Calculations on Zr$_3$MnO (space group Pm-3m) (under uniaxial strain of -1% in the [110] direction) with HSE06 yield an average DOS within approximately ±0.2 eV of the Fermi level of 0.513 states/eV per atom, a spin polarization ratio near the Fermi energy of -31.86 %, a maximum local spin moment of 4.417 μ_B, a total energy per atom referenced to zero strain of 0.989 meV/atom and a σ (uniaxial, tension positive) of -1.829 GPa.
Calculations on CsNO$_3$ (space group Pmmn) (+1% (100) biaxial strain) with SOGGA yield a lowest Γ-point phonon frequency excluding acoustic modes (imaginary reported as negative) of 43.52 cm^-1, a relative permittivity ε$_r$ (electronic contribution, averaged over directions) of 2.534 and a n$_∞$ (orientational average) of 1.592. In the lab, unstrained CsNO3 (hexagonal, P31) shows a refractive index of 1.55.